## 4H-polytype SiC(0001) with a single H on each top Si atom, after it has adsorbed 6.1 HCl per nm², 0.98 nm² supercell
r2SCAN+rVV10 results
remark: a rebuilt layer, which a real surface needn't reach; on the hexagonally stacked one of this polytype's two terraces; this method missed its lab check on level shifts
shift of the vacuum level from the unmodified surface, relative to the potential deep in the slab: 0.51 eV

## initially bare diamond(100), with symmetric dimers (2×1), after adsorbing 4.0 HF per nm², 1.01 nm² supercell
RPBE//r2SCAN+rVV10 results
remark: r2SCAN+rVV10 missed its lab check on level shifts; r2SCAN+rVV10's magnetism here may be an artefact
shift of the vacuum level from the unmodified surface, relative to the potential deep in the slab: -0.26 eV